DFT results

PBE+D3(BJ) predicts that LiH2N (#82) has a lowest optical phonon at the zone centre (negative if imaginary) of 126.4 cm⁻¹, a mean electronic relative permittivity of 2.789, a long-wavelength refractive index (mean over directions) of 1.670 and a birefringence (extraordinary less ordinary index) of 0.016.
SevenNet-l3i5 (machine-learned potential) predicts that Y3GaAl4O12 (#146) has a lowest optical phonon at the zone centre (negative if imaginary) of 100.4 cm⁻¹.